Simulation summary

monoclinic CrFeO<sub>6</sub>Y<sub>2</sub> (P2<sub>1</sub>/c), temperature: 300
functional: HSE06
remark: without scattering by spins
BTE-calculated κ<sub>latt</sub> in the direction of easiest heat flow at room temperature (DFT-HSE06): 6.58 W/(m·K)
direction-averaged LTC in the isotopically pure limit at room temperature (phonon BTE at the HSE06 level): 6.32 W/(m·K)
BTE-calculated a-axis lattice thermal conductivity κ<sub>L</sub> at room temperature at the HSE06 level: 6.31 W/(m·K)
HSE06 phonon thermal conductivity in the b direction at room temperature from Boltzmann transport theory: 6.15 W/(m·K)
HSE06 lattice thermal conductivity κ<sub>lat</sub> in the c direction at room temperature from the phonon Boltzmann equation: 6.58 W/(m·K)

16H polytype of CdI<sub>2</sub> (P6<sub>3</sub>mc)
functional: r²SCAN+rVV10
net magnetic moment μ: 0.00 Bohr magnetons per atom

LiSr2ReO6 (I4/m)
functional: r²SCAN+rVV10
G-modulus: 43 GPa
elastic modulus: 114 GPa

cubic CdIrY<sub>4</sub> (F-43m)
functional: r²SCAN, from the Fermi surface
mean plasma energy ħω_p: 1.66 eV

Bi2(SeO3)3 (P21/c)
functional: HSE06
calculated band-gap energy: 4.78 eV

θ-Al2O3 (C2/m)
functional: DD-RSH-CAM
calculated band-gap energy: 8.67 eV
observed: band gap 7.4 eV (θ)

monoclinic MoTaTi (C2/m)
functional: r²SCAN
cell volume per atom: 16.7 Å^3/atom

Cs2PaF6 (Cmcm)
functional: r²SCAN
formation energy from the elements: -3.71 eV per atom